DFT results

According to r²SCAN+U, CoAm2(SO4)2(TeO3)2 (P-1) has a valence-band hole effective mass at an angle of 2° to a of 43 m_0.

At the r2SCAN meta-GGA level, rhombohedral Ag$_3$SeF (R3, No. 146) shows a m* of holes parallel to the (001) plane of 1.0 m_0 and a m$_h$* along c of 0.56 m_0.

According to r2SCAN meta-GGA, monoclinic TlAc(SeO$_4$)$_2$ (C2/m, No. 12) has a hole effective mass along b of 3.5 m_0, an effective mass of holes in a direction inclined at 11° to [10$\bar{1}$] of 3.7 m_0 and an effective mass of holes in a direction inclined at 15° to [101] of 15 m_0.

At the r²SCAN+rVV10 level, tetragonal Rb$_2$Mg$_2$InCl$_7$ (I4/mmm, No. 139) shows a m* of holes parallel to the (001) plane of 1.0 m_0.